First-principles data

Formula & System & Theory & Remark & Nuclear quadrupole coupling constant C_Q of ¹⁷O [MHz] & Electric-field-gradient (EFG) asymmetry η \\
\hline
low-density non-crystalline InGaZnO$_4$ (mass density 4.75 g/cm³) & O atom (of a hydroxyl; neighbours Ga at 1.89 Å (which has 4 O), Zn at 2.02 Å (4 O); H at 0.966 Å; 0.97 Å from the defect) at an O vacancy holding two H (charge +2; as one H on metal and a hydroxyl; the missing O was bonded to 2 In and 1 Zn; nearest metals In at 2.0 Å, Zn at 2.5 Å, Zn at 2.8 Å, Zn at 3.7 Å and Ga at 4.0 Å) & DFT-r2SCAN & such values missed their lab check; a learned potential made the glass; includes a lasting rearrangement of the glass & -7.06 & 0.67 \\